{"compound": "AgGa₂SbTe₂", "space_group": "I4̄m2", "method": "GGA-PBEsol", "softest optical mode frequency at q = 0 (negative if unstable) [1/cm]": 32.80}
{"compound": "MgCr2SnO6", "space_group": "R3", "method": "HSE", "softest optical mode frequency at q = 0 (negative if unstable) [1/cm]": 207.0}
{"compound": "NaAgF6", "space_group": "R-3", "system": "+2% uniaxial strain along [1-100], other dimensions held", "method": "GGA-PBEsol", "softest optical mode frequency at q = 0 (negative if unstable) [1/cm]": 71.84, "average ε∞": 2.689, "static refractive index n(0) averaged over directions": 1.640}
{"compound": "OSn", "space_group": "Pmn2₁", "system": "(001) plane strained biaxially by +2%", "method": "LDA", "remark": "doubtful: it relaxed to a cell whose proportions differ from the given one's by over 8%", "softest optical mode frequency at q = 0 (negative if unstable) [1/cm]": 98.15}
{"compound": "CuInSSe", "space_group": "I2₁2₁2₁", "system": "uniaxially strained by -2.25% along [001]", "method": "vdW-DF3-opt2", "softest optical mode frequency at q = 0 (negative if unstable) [1/cm]": 55.47}
{"compound": "HgSc₂SeTe₃", "space_group": "P1", "system": "in the unit cell of HgAl₂SeTe₃", "method": "PET-OMat-S (machine-learned potential)", "softest optical mode frequency at q = 0 (negative if unstable) [1/cm]": 23.84}
{"compound": "CN₂O₂Y₂", "space_group": "P6₃/mmc", "system": "uniaxially strained by +2.25% along [0001]", "method": "r²SCAN", "softest optical mode frequency at q = 0 (negative if unstable) [1/cm]": 30.59, "average ε∞": 3.796, "static refractive index n(0) averaged over directions": 1.948, "birefringence Δn (ne − no)": 0.278}
{"compound": "Nb2CuGe", "space_group": "P4/mmm", "method": "HSE", "softest optical mode frequency at q = 0 (negative if unstable) [1/cm]": 134.3}
{"compound": "AgBO2", "space_group": "C2/m", "method": "MACE-MPA-0 (machine-learned potential)", "softest optical mode frequency at q = 0 (negative if unstable) [1/cm]": 74.16}
{"compound": "La2GaAl2Ge", "space_group": "P-6m2", "method": "rev-vdW-DF2", "remark": "doubtful: the pseudopotential, basis or grid may have caused an error", "softest optical mode frequency at q = 0 (negative if unstable) [1/cm]": -127.8}
{"compound": "CdH₆IrNa", "space_group": "F4̄3m", "method": "GGA-PBEsol", "softest optical mode frequency at q = 0 (negative if unstable) [1/cm]": 68.82}
{"compound": "CrW₃", "space_group": "Cmmm", "method": "HISS", "softest optical mode frequency at q = 0 (negative if unstable) [1/cm]": 107.8}
{"compound": "Al₇As₃N₂P₂", "space_group": "R3m", "method": "GGA-PBEsol", "softest optical mode frequency at q = 0 (negative if unstable) [1/cm]": 43.26}
{"compound": "Ga₄NPSb₂", "space_group": "Amm2", "method": "PET-OMat-S (machine-learned potential)", "softest optical mode frequency at q = 0 (negative if unstable) [1/cm]": 50.15}
{"compound": "Nb₂NiRu", "space_group": "P4/mmm", "system": "in the unit cell of W₂RuNi", "method": "BEEF-vdW", "softest optical mode frequency at q = 0 (negative if unstable) [1/cm]": 127.4}
{"compound": "B₃Ta", "space_group": "C2/m", "method": "PET-OMat-S (machine-learned potential)", "softest optical mode frequency at q = 0 (negative if unstable) [1/cm]": 154.4}
{"compound": "Ni₄RhTa", "space_group": "F4̄3m", "system": "(001) plane strained biaxially by +0.75%", "method": "GGA-PBEsol", "softest optical mode frequency at q = 0 (negative if unstable) [1/cm]": 106.8}
{"compound": "ZnCd2Se3", "space_group": "P3m1", "system": "-3% uniaxial strain along [0001], other dimensions held", "method": "PET-OMAD-S (machine-learned potential)", "softest optical mode frequency at q = 0 (negative if unstable) [1/cm]": 20.56}
{"compound": "Hf₃SSeTe₄", "space_group": "P3m1", "method": "rVV10", "softest optical mode frequency at q = 0 (negative if unstable) [1/cm]": 16.59}
{"compound": "BiSb₃Te₆", "space_group": "Pm", "method": "rVV10", "softest optical mode frequency at q = 0 (negative if unstable) [1/cm]": 34.97}
{"compound": "Co₆MoNb", "space_group": "P4/mmm", "method": "MACE-MPA-0 (machine-learned potential)", "softest optical mode frequency at q = 0 (negative if unstable) [1/cm]": 105.9}
{"compound": "AlBaCuSi₂", "space_group": "I4̄m2", "system": "uniaxially strained by +0.8% along [001]", "method": "SevenNet-l3i5 (machine-learned potential)", "softest optical mode frequency at q = 0 (negative if unstable) [1/cm]": 59.44}
{"compound": "ordered Si₀.₅Ge₀.₅O₂", "space_group": "P1", "system": "(100) plane strained biaxially by +1%", "method": "r²SCAN", "softest optical mode frequency at q = 0 (negative if unstable) [1/cm]": 63.23, "average ε∞": 2.614, "static refractive index n(0) averaged over directions": 1.617}
{"compound": "CaZrO3", "space_group": "R-3c", "system": "on the lattice of SrZrO3", "experimental value": "unstrained CaZrO3 (orthorhombic perovskite, Pnma): refractive index = 2.05 (at 589 nm, least principal value)", "method": "r²SCAN", "softest optical mode frequency at q = 0 (negative if unstable) [1/cm]": -128.5, "average ε∞": 4.247, "static refractive index n(0) averaged over directions": 2.061, "birefringence Δn (ne − no)": -0.044}